We ran AK13 on AlNbO₄ (space group Pnc2) (remark: doubtful) and found that its electron effective mass m* is 3.60 m_e.
We ran EV93 on BaSrSbF (space group P4/nmm) and found that its electron effective mass m* is 1.11 m_e.
We ran DFT-PBEsol on Ba4PIBr4 (space group Cm) and found that its electron effective mass m* is 0.51 m_e.
We ran AM05 on LaYMo₂N₆ (space group Pm) and found that its electron effective mass m* is 0.78 m_e.
We ran SCAN on LaHfBiO₆ (space group P312) and found that its electron effective mass m* is 0.60 m_e.
We ran DFT-PBEsol on MgSc₂O₄ (space group Cmcm) and found that its electron effective mass m* is 1.11 m_e.
When Al₄NP₃ (space group R3m) is calculated with r2SCAN+D3(BJ)-ATM, the electron effective mass m* is 0.23 m_e.
When MgHgZnSSe2 (space group Cc) is calculated with DFT-HSE06, the electron effective mass m* is 0.16 m_e.